First-principles data

reaction SiH3CH3* → CH3* + SiH3* on Si-terminated PtSi(011) (axes b < a < c) precovered with 17.7 Pt per nm², 1.58 nm² cell / rev-vdW-DF2 (remark: not checked against measurements; an adsorbed state may be short-lived; it may split as it lands; a bond is so stretched that an adsorbate may be little more than its pieces) / reaction energy (each species adsorbed separately): -1.31 eV